Simulation summary

With r2SCAN meta-GGA, we obtain for a substitutional bismuth impurity at the tellurium site (4-fold site) in Sc4GeTe4 [C2/m] (substitution level 1/24) a density of states within about 0.4 eV of the Fermi level of 0.170 states/eV per atom.
With DFT (PBEsol), we obtain for a substitutional phosphorus impurity at the oxygen site in ferroferric oxide [I41/amd] (substitution level 1/16) a density of states within about 0.4 eV of the Fermi level of 0.845 states/eV per atom, a spin polarisation near the Fermi level of -67.75 %, a net spin moment of the cell of 32.96 μB and a largest spin moment on one atom of 3.670 μB.
With DFT (PBEsol), we obtain for Pt substituting for Ir (site 1 of 3) in La2Ir4RhGe3 [C222] (1 in 12) (remark: doubtful: it relaxed to a cell whose proportions differ from the given one's by over 8%) a density of states within about 0.4 eV of the Fermi level of 0.606 states/eV per atom.
Calculations on neutral interstitial hydrogen in La2PdGe2 [C2/m] (30 atoms per supercell) with r2SCAN meta-GGA yield a density of states within about 0.4 eV of the Fermi level of 0.490 states/eV per atom.
With rev-vdW-DF2, we obtain for a substitutional tantalum impurity at the niobium site in Nb2WMoSe8 [P-6m2] (substitution level 1/6) a density of states within about 0.4 eV of the Fermi level of 0.411 states/eV per atom.
With r²SCAN+rVV10, we obtain for a neutral platinum antisite on the tantalum site in TiTaCo4Pt2 [Pmm2] (32 atoms per supercell) (remark: doubtful) a density of states within about 0.4 eV of the Fermi level of 0.640 states/eV per atom, a spin polarisation near the Fermi level of -71.10 %, a net spin moment of the cell of 15.92 μB and a largest spin moment on one atom of 1.561 μB.
With N12, we obtain for a substitutional selenium impurity at the tellurium site in Nb3AsTe3 [P63/m] (substitution level 1/18) a density of states within about 0.4 eV of the Fermi level of 0.470 states/eV per atom.
With r2SCAN meta-GGA, we obtain for a substitutional vanadium impurity at the molybdenum site in TiWMo2Co12 [P-6m2] (substitution level 1/6) a density of states within about 0.4 eV of the Fermi level of 0.848 states/eV per atom.
With r2SCAN meta-GGA, we obtain for a substitutional manganese impurity at the cobalt site in Ti3NbRu3Co [Amm2] (substitution level 1/4) a density of states within about 0.4 eV of the Fermi level of 0.418 states/eV per atom, a spin polarisation near the Fermi level of 29.18 %, a net spin moment of the cell of 4.891 μB and a largest spin moment on one atom of 1.626 μB.
With r2SCAN meta-GGA, we obtain for a neutral missing scandium atom (site 2 of 2) in Sc3FeC3 [Cmcm] (28 atoms per supercell) a density of states within about 0.4 eV of the Fermi level of 0.432 states/eV per atom, a spin polarisation near the Fermi level of 10.00 %, a net spin moment of the cell of 5.348 μB and a largest spin moment on one atom of 1.105 μB.
Calculations on Sn2Cr3Se8 [C2/m] with DFT (PBEsol) yield a density of states within about 0.4 eV of the Fermi level of 0.437 states/eV per atom, a spin polarisation near the Fermi level of 33.19 % and a largest spin moment on one atom of 2.739 μB.
With HSE06 hybrid DFT, we obtain for a substitutional manganese impurity at the magnesium site in MgZr3Ti2 [P4/mmm] (substitution level 1/4) a density of states within about 0.4 eV of the Fermi level of 0.852 states/eV per atom, a spin polarisation near the Fermi level of -0.24 %, a net spin moment of the cell of 3.977 μB and a largest spin moment on one atom of 4.600 μB.
Calculations on a neutral F vacancy (4-fold site) in K2NaCdF6 [I4/m] (30-atom cell) with DFT (PBEsol) (remark: doubtful: the average over energy may be far from the value at the Fermi level itself, and can even change the other way) yield a density of states within about 0.4 eV of the Fermi level of 0.499 states/eV per atom.
With MGGAC, we obtain for neutral interstitial carbon in Mg3HfPd4 [I4/mmm] (32 atoms per supercell) a density of states within about 0.4 eV of the Fermi level of 0.456 states/eV per atom.
With r2SCAN meta-GGA, we obtain for a substitutional strontium impurity at the tantalum site in β-ditantalum nitride (substitution level 1/18) a density of states within about 0.4 eV of the Fermi level of 0.307 states/eV per atom.
With r2SCAN meta-GGA, we obtain for Ir2PtAl3 [P4/mmm] a density of states within about 0.4 eV of the Fermi level of 0.203 states/eV per atom, a shear modulus (Hill average) of 101.9 GPa, a Young's modulus (Hill average) of 266.6 GPa, an elastic constant C11 of 422.8 GPa, an elastic constant C12 of 106.3 GPa and an elastic constant C13 of 188.9 GPa.